With TASK, we obtain for C substituting for O, with H added, near the a-HfO₂/a-InGaZn₄O₇ interface (z = 0.2 Å into amorphous HfO₂, with z = 0 at interface 1) (remark: one site in one model; a metastable level in HSE06; the glass itself may hold the carrier; the passivant doesn't stay bonded at the defect; includes a wider rearrangement of the stack; the same calculation in HSE06 missed its lab check) a thermodynamic transition level ε(+4/+3) relative to the valence band maximum of amorphous InGaZn₄O₇ of 0.99 eV, a thermodynamic transition level ε(+3/+2) relative to the valence band maximum of amorphous InGaZn₄O₇ of 1.99 eV and a thermodynamic transition level ε(+2/+1) relative to the valence band maximum of amorphous InGaZn₄O₇ of 1.50 eV.